Zr₅PtZn₄ (P4/mmm) was studied in DFT-r2SCAN, where its interband imaginary permittivity ε″ at 3 eV equals 12 and its interband imaginary permittivity ε″ at 5 eV equals 9.2.
Within r2SCAN + SOC, CdMnCl₄ (R-3m) is found to have a MCA constant of -0.15 MJ/m³, a MCA energy of -0.13 meV per magnetic atom and a spin-only saturation magnetization μ₀M_s of 0.41 T.